First-principles data

Calculations on monoclinic SrYF₅ [C2/c] with DFT-r2SCAN yield a hole effective mass mh* at 23° from [100] of 2.3 m_0, a hole mass along an axis tilted 12° from [101] of 6.3 m_0 and a hole effective mass along [010] of 9.9 m_0.
Calculations on tetragonal Ni₅S₄ [I-42m] with DFT-r2SCAN yield a Ni 3d electron count per atom (filled states) of 8.7, a band center ε_3d − EF of occupied Ni states of -2.21 eV, a S 3p electron count per atom (filled states) of 4.6 and a band center ε_3p − EF of occupied S states of -5.15 eV.
With r²SCAN+rVV10, we obtain for triclinic C₁₂H₁₁FO₄S [P-1] a main component Vzz of the EFG tensor at S of -20.1 ×10²¹ V/m², an asymmetry parameter of the electric field gradient at S of 0.23, a magnitude of CQ(S) of 33.7 MHz, a highest pure quadrupole resonance frequency of sulfur of 17.0 MHz, a main component Vzz of the EFG tensor at F of 27.5 ×10²¹ V/m² and an asymmetry parameter of the electric field gradient at F of 0.16.
Calculations on monoclinic Tl₂CrNpSe₄ [P2/m] with r²SCAN+rVV10 yield a magnitude of the Cr spin magnetic moment with spin-orbit coupling of 3.33 μB, a magnitude of the Np spin magnetic moment with spin-orbit coupling of 3.26 μB and a net spin magnetic moment including spin–orbit interaction of 6.86 μB per formula unit.
With DFT-r2SCAN, we obtain for tetragonal Ta₂MnFe₅B₂ [P4/mbm] a free-carrier plasma frequency of 2.73 eV, a √⟨v_F²⟩ of 2.32 ×10⁵ m/s, a ρ·λ of 18.1 ×10⁻¹⁶ Ω m², a ħω_p,min of 1.96 eV, a Drude plasma energy (maximum over directions) of 3.83 eV and a figure of merit ρλ along the optimal transport axis of 11.7 ×10⁻¹⁶ Ω m².
With DFT-r2SCAN, we obtain for tetragonal BaPd₂Al₂ [I4/mmm] a bare intraband plasma frequency ħω_p of 5.28 eV, a lowest bare plasma energy over all polarisations of 3.40 eV, an energy of the lowest plasmon mode of 10.38 eV, a LSPR quality factor −ε′/ε″ (λ = 633 nm) of 1.3, an opaque-surface solar absorptance α_sol of 29 % and a visible transmittance T_vis at a film thickness of 10 nm of 39 %.
Calculations on tetragonal La₄TaN₅ [I4] with DFT-r2SCAN yield a N 2p electron count per atom (filled states) of 4.0 and a band center ε_2p − EF of occupied N states of -3.51 eV.
Calculations on orthorhombic V₄CrIr [Cmmm] with DFT-r2SCAN yield a theoretical band-gap energy of 0.00 eV.
Calculations on tetragonal Ba₃RhO₅ [P4/mbm] with r²SCAN shifted to the HSE06 gap yield a static refractive index n(0) of 2.46, an ion-clamped dielectric constant of 6.07, a real part of the complex refractive index at 589 nm of 2.33, a Δn(λ → ∞) of 0.198, a Δn at 589 nm of 0.434 and an energy at which direct absorption first reaches 1 per micrometre of 1.23 eV.
Calculations on monoclinic Rb₂TaBr₄Cl₂ [C2/m] with r²SCAN+rVV10 yield an energy offset ΔE to the next same-spin valence band of 2.15 eV.
With DFT-r2SCAN, we obtain for tetragonal Sc₂Rh₂Au [P4/mbm] an Im ε_inter at ħω = 0.5 eV of 72, an Im ε_inter at ħω = 0.75 eV of 46, an Im ε_inter at ħω = 1 eV of 36, an Im ε_inter at ħω = 1.25 eV of 32, an Im ε_inter at ħω = 1.5 eV of 28 and an Im ε_inter at ħω = 2 eV of 20.
With DFT-r2SCAN, we obtain for tetragonal Cs₂CaF₄ [I4/mmm] an electron mass m* in the basal (ab) plane of 0.47 m_0 and an electron effective mass me* along the c direction of 0.55 m_0.